Computed values

r2SCAN+U run on MgCdZnMnTi₄O₁₂ (P1, No. 1) finished: largest site-resolved magnetic moment = 4.16 μB, magnetisation μ_0M = 0.00 T, min(E_non-FM) − E_FM = -1 meV per magnetic atom
r2SCAN+rVV10 run on full-Heusler Ru₂VGe (remark: the magnetic order is undecided) finished: net magnetization = 0.25 Bohr magnetons per atom
r2SCAN+rVV10 run on Cu₁₆Hg₇IrSi₈Te₂₄S₈ (Cm, No. 8), (110)-oriented surface (remark: may be polar) finished: surface energy γ = 0.46 J m-2
HSE06 run on zincblende Ge₀.₅Si₀.₅ finished: theoretical smallest direct band-gap energy E_g,dir = 2.54 eV
r2SCAN run on D03 Fe₃Al finished: volume per atom = 12.1 Å^3/atom
r2SCAN run on erbium iridium boride (ErIr₃B₂) (P6/mmm, No. 191) finished: crystal density = 16.01 g cm⁻³, energy above the lowest-energy combination of other phases = 5 meV/atom, electronic DOS g(E_F) = 0.30 per eV per atom [experimental value: ErIr3B2 (C2/m): density 16.16 g/cm³ (calculated from unit cell, X-ray diffraction)]
r2SCAN run on magnesium platinum carbide (Mg₃₁PtC₄₈) (Cm, No. 8) finished: volume per atom = 10.9 Å^3/atom
r2SCAN+rVV10 run on calcium bismuth oxide (CaBiO₃) (P2₁/c, No. 14) finished: crystal density = 6.94 g cm⁻³, energy above the lowest-energy combination of other phases = 18 meV/atom, E_coh = 4.72 eV atom⁻¹